{"formula": "CuBe2GaSe4(001) surface", "sg": "I-42m", "case": "terminated by half a plane of Be over 2 Se", "xc": "DFT (r2SCAN)", "perpendicular relaxation of the outermost beryllium atoms away from the slab's central plane [Å]": -1.22}
{"formula": "CaMnSb2(001) surface", "sg": "P4/nmm", "case": "terminated by 2 Sb over Ca and, on the other side, terminated by Ca over Sb", "xc": "r²SCAN+rVV10", "surface energy averaged over both terminations [J m-2]": 1.07, "mean direction-averaged surface stress (tensile positive) [N/m]": 0.9}